Computed values

| Compound | Symmetry | Method | Remark | Result |
|---|---|---|---|---|
| ZnSe (110) (F-43m)/OsSi (110) (P213) interface | - | r²SCAN+rVV10 | - | work of separation 1.26 J/m2; d_min (film–substrate) 2.31 Å; potential step due to the interface dipole -0.531 eV |
| Zn0.375Cd0.625Se0.875Te0.125/Zn0.1875Cd0.5Mg0.3125S0.875Se0.125 on InP(001) | - | HSE06 + spin-orbit coupling | - | CBO (Zn0.1875Cd0.5Mg0.3125S0.875Se0.125 − Zn0.375Cd0.625Se0.875Te0.125) 0.293 eV; VBO (Zn0.375Cd0.625Se0.875Te0.125 − Zn0.1875Cd0.5Mg0.3125S0.875Se0.125) 0.935 eV; theoretical band gap E_g of Zn0.375Cd0.625Se0.875Te0.125 1.39 eV; theoretical band gap E_g of Zn0.1875Cd0.5Mg0.3125S0.875Se0.125 2.62 eV |
| Ag (111)–ML phosphorene interface | - | r²SCAN+rVV10 | - | unrelaxed work of adhesion 0.863 J/m2; interfacial separation d_int 2.69 Å; contact work function 4.65 eV; sheet-induced vacuum level shift -0.0501 eV |
| Fddd Sc2S3(001) on I-42d CuGaS2(110) | - | r²SCAN+rVV10 | - | work of separation 1.23 J/m2; d_min (film–substrate) 2.29 Å; potential step due to the interface dipole -0.647 eV |
| film of Cu2GeTe3 (101) (Imm2) on GaS (0001) (P63/mmc) | - | r²SCAN+rVV10 with HSE06 band edges | this method failed a lab check: a barrier's change between two metals on one substrate | Schottky barrier to the conduction band 0.620 eV; Schottky barrier to the valence band 1.66 eV |
| Cmcm ScGe(001) on C2/c Al2Ge2O7(100) | - | r²SCAN+rVV10 | this method failed a lab check: work of separation | work of separation 1.86 J/m2 |
| HfSe2 on MoTeSe | - | r²SCAN+rVV10 with HSE06 band edges | this method failed a lab check: barrier for holes | VBO (MoTeSe − HfSe2) 0.0944 eV |
| Cr2AlC (0001) (P63/mmc)/HfMo2 (110) (Fd-3m) interface | - | r²SCAN+rVV10 | - | work of separation 4.92 J/m2; d_min (film–substrate) 2.49 Å; contact potential difference V_CPD 0.606 eV |
| ZrO2 (111) (Fm-3m)/FeSe2 (010) (Pnnm) interface | - | r²SCAN+rVV10 | - | work of separation 0.551 J/m2; d_min (film–substrate) 1.92 Å; potential step due to the interface dipole -0.776 eV |
| V3Sb (110) (Pm-3n)/PtGe2 (010) (Pnnm) interface, coincidence cell 2 | - | r²SCAN+rVV10 | - | work of separation 4.55 J/m2; d_min (film–substrate) 2.38 Å; contact potential difference V_CPD -0.867 eV |
| RbLuS2 (10-14) (R-3m)/KZnF3 (110) (Pm-3m) interface | - | r²SCAN+rVV10 | - | work of separation 0.672 J/m2; d_min (film–substrate) 2.15 Å; potential step due to the interface dipole 0.0358 eV |
| LaRuSi | P4/nmm | r²SCAN+rVV10 | - | adhesion energy per unit area on MgO(001) at the r²SCAN+rVV10 level 0.54 J/m2; excess energy per unit area of the interface with MgO(001) (r²SCAN with rVV10 nonlocal correlation) 1.31 J/m2; adhesion-to-cohesion ratio for contact with MgO(001) at the r²SCAN-rVV10 level 0.46 |
| Zn4Se3S | R3m | r²SCAN | - | total magnetic moment per atom 0.0 μB/atom |
| Sr3P4 (100) (Fdd2)/MoSe2 (0001) (P63/mmc) interface | - | r²SCAN+rVV10 | - | work of separation 0.223 J/m2; d_min (film–substrate) 3.24 Å; potential step due to the interface dipole -0.375 eV |
| TmNiSb (110) (F-43m) on top of RbErO2 (10-14) (R-3m) | - | r²SCAN+rVV10 with HSE06 band edges | 4f levels left out | VBO (TmNiSb − RbErO2) 3.86 eV; CBO (TmNiSb − RbErO2) -0.848 eV |
| film of Ag (111) (Fm-3m) on FeSi2 (201) (Cmce) | - | r²SCAN+rVV10 with HSE06 band edges | this method failed a lab check: a barrier's change between two metals on one substrate | Schottky barrier to the conduction band 1.14 eV; Schottky barrier to the valence band 0.484 eV |